Calculated properties

r2SCAN+rVV10 gives C14H14Cl4O (space group #2) a mean Bader basin volume (C) of 7.1 Å³, a mean Bader basin volume (H) of 6.2 Å³, a mean Bader basin volume (O) of 19.3 Å³ and a mean Bader basin volume (Cl) of 28.3 Å³.